Calculated properties

formula, case, method, remark, result
a regular O atom near the interface of amorphous SiO2 on amorphous InGaZnO4 (model 2), "4.2 Å into the amorphous InGaZnO4 from interface 1, total charge +1, reaction: O-H → H on another O, sought towards the channel's middle", HSE06 + transition-state theory with a kT/h prefactor, "one path at one site in one model; an end point may not be fully relaxed; more than one step, with one saddle converged; not checked against measurements", "log10(kf/s⁻¹) with zero-point energy correction at 125 °C 10.0; log10(kf/s⁻¹) with zero-point energy correction at 400 °C 11.4; log10 k_−1 (k_−1 in s⁻¹, reverse step, ZPE-corrected) at 125 °C 0.3; log10 k_−1 (k_−1 in s⁻¹, reverse step, ZPE-corrected) at 400 °C 5.7"
"•Si≡(Ge,O,Si) dangling bond near the interface of the HfO₂/SiO₂/Si₀.₅Ge₀.₅(001) stack with the Si₀.₅Ge₀.₅ strained to Si", "0.4 Å into the Si0.5Ge0.5 from interface 4, the lower (001) face of Si0.5Ge0.5 against SiO2, total charge +1, reaction: Si-H + H on an anion → bare Si + H2", HSE06 + transition-state theory with a kT/h prefactor, one path at one site in one model; the reactants have a lower arrangement; this method missed its lab check, log10(kf/s⁻¹) with zero-point energy correction at 125 °C 4.1; log10(kf/s⁻¹) with zero-point energy correction at 400 °C 7.9